Calculated properties

Hf2V3Ga (space group R-3m) was studied in r2SCAN, where its number of electrons in occupied 4p states per Ga atom equals 2.7 and its centre of gravity of the occupied Ga 4p states with respect to the Fermi energy equals -2.83 eV.

IrO(Se2O5)(SeO3) (space group Cc) was studied in r²SCAN+rVV10, where its saturation magnetization equals 0.065 T.

Within HSE06, AsSeSi (space group #52) is found to have a computed band gap E_g of 2.76 eV.

C24H38N4NiO4P2S4 (space group P-1) was studied in HSE06, where its computed band gap E_g equals 1.92 eV.

Ag3Ga2Zn6 (space group #12) was studied in r2SCAN, where its number of electrons in occupied 4d states per Ag atom equals 9.9, its centre of gravity of the occupied Ag 4d states with respect to the Fermi energy equals -5.40 eV, its number of electrons in occupied 3d states per Zn atom equals 10, its centre of gravity of the occupied Zn 3d states with respect to the Fermi energy equals -7.87 eV, its number of electrons in occupied 4s states per Ga atom equals 1.5 and its centre of gravity of the occupied Ga 4s states with respect to the Fermi energy equals -5.96 eV.

Cu3Mg2SbO6 (space group R-3c) was studied in r2SCAN, where its bulk/shear modulus ratio equals 2.39, its longitudinal acoustic velocity equals 6.17 km s⁻¹, its S-wave velocity V_S equals 3.20 km s⁻¹, its average acoustic velocity equals 3.58 km s⁻¹, its Debye temperature θ_D equals 468 K and its κ_min equals 1.3 W/m-K.

AgAuCl6Rb2 (space group #139) was studied in r²SCAN+rVV10, where its electron DOS mass m_de equals 2.2 m_e, its CB effective density of states at 300 K equals 8.1e+19 cm⁻³, its energy offset of the second conduction band from the first equals 3.50 eV, its effective mass of holes equals 0.51 m_e, its valence band DOS mass equals 1.5 m_e and its valence band effective density of states N_v at 300 K equals 4.4e+19 cm⁻³.

Within r²SCAN+U, Fe3Li2O8Pt (space group #166) is found to have an average Bader volume per Li atom of 3.3 Å3, an average Bader volume per Fe atom of 7.4 Å3, an average Bader volume per Pt atom of 12.3 Å3 and an average Bader volume per O atom of 13.6 Å3.

Within r2SCAN, Dy2Ni3Si5 (space group #72) is found to have an unscreened free-electron (Drude) plasma energy of 3.37 eV, a lowest principal unscreened plasma frequency of 2.68 eV, a position of the lowest plasmon resonance of 18.12 eV, a solar energy absorption of an opaque layer of 45 %, a visible light transmittance of a 10 nm film of 25 % and a hyperbolic bandwidth of 0.00 eV.

Within r²SCAN+rVV10, At2Cl3Tl5 (space group #12) is found to have a number of electrons in occupied 6s states per Tl atom of 1.9, an occupied Tl 6s band center relative to the valence band maximum of -4.11 eV, a number of electrons in occupied 6p states per Tl atom of 0.9, a number of electrons in occupied 6p states per At atom of 5.1, an occupied At 6p band center relative to the valence band maximum of -1.40 eV and a number of electrons in occupied 3p states per Cl atom of 5.4.

Ba3Ge2Si (space group #62) was studied in r2SCAN, where its ρλ product along the least favorable axis equals 169 ×10⁻¹⁶ Ω m².

Within r²SCAN+rVV10, C16H14BaO8 (space group #15) is found to have a conduction-band effective mass 2° off the bc-plane normal of 14 m_e and a m_e* perpendicular to that axis of 17 m_e.